Crystal  Case  Method  Remark  Fermi contact term for ¹¹⁵In [MHz]  Principal ¹¹⁵In hyperfine coupling constant of least magnitude [MHz]  ¹¹⁵In A-tensor principal value (middle by absolute value) [MHz]  ¹¹⁵In HFCC (largest-magnitude principal component) [MHz]
amorphous form of InGaZnO₄  In atom (neighbours O at 2.10, 2.12, 2.15, 2.23, 2.30 and 2.32 Å; nearest metal In at 2.96 Å; 5.15 Å from the defect) at an O vacancy (charge +1; the missing O was bonded to 1 In, 1 Ga and 2 Zn; nearest metals Ga at 1.9 Å, Zn at 2.2 Å, Zn at 2.3 Å, In at 2.4 Å and Zn at 3.3 Å)  r2SCAN  not checked against measurements; a learned potential made the glass; it may ionize in a larger cell; this method's Ga and In couplings were 30 to 70% too small in two measured radicals; the isotropic part lacks core polarization; this form is never the stable one in HSE06  126  124  124  131